First-principles data

Cu2GeS3(010) with a TiSe2(0001) overlayer by r2SCAN+rVV10 with HSE06 band edges (remark: this method failed a lab check: a barrier's change between two metals on one substrate) → n-type SBH 0.636 eV, p-type SBH 0.594 eV
R-3m KBiS2(10-14) on Fd-3m Ge(110) by r2SCAN+rVV10 → W_sep 0.666 J/m^2, shortest interfacial contact distance 2.32 Å, dipole potential step across the interface -0.934 eV
Fm-3m Al(111) on P6322 BaAl2O4(0001) by r2SCAN+rVV10 → shortest interfacial contact distance 1.79 Å, dipole potential step across the interface 3.16 eV
SiC2N4(100) covered by monoclinic HfO2(11-1) by r2SCAN+rVV10 with HSE06 band edges → VBO (film relative to the substrate) -0.774 eV, CBO (film relative to the substrate) -0.672 eV
Fm-3m SnTe(110) on I41/amd YPO4(100) by r2SCAN+rVV10 with HSE06 band edges → VBO (film relative to the substrate) 4.59 eV, CBO (film relative to the substrate) -3.02 eV
Sr3Sn2O7(100) covered by RuS2(100) by r2SCAN+rVV10 with HSE06 band edges → VBO (film relative to the substrate) 1.32 eV, CBO (film relative to the substrate) -1.06 eV
hexagonal MoTe2(0001) on a cubic GeTe(100) substrate by r2SCAN+rVV10 → W_sep 0.377 J/m^2, shortest interfacial contact distance 3.80 Å, dipole potential step across the interface 0.00378 eV
SrAs2P (C2/m) by HSE → calculated energy gap 0.14 eV
HfZrC (#74) by r²SCAN → rigidity modulus 77 GPa, Young's modulus (Y) 196 GPa
1L-MgBr2/1L-Bi2Se3 by r2SCAN+rVV10 → areal binding energy 10.5 meV Å⁻², interlayer spacing 3.54 Å, interlayer dipole step -0.0780 eV
Im-3m Na(111) on I41/amd LuVO4(110) by r2SCAN+rVV10 → shortest interfacial contact distance 2.21 Å, dipole potential step across the interface -2.20 eV
P-43m Cu3NbSe4(110) on R-3m RbTbSe2(10-11) by r2SCAN+rVV10 with HSE06 band edges (remark: 4f levels left out) → VBO (film relative to the substrate) 0.118 eV, CBO (film relative to the substrate) -0.272 eV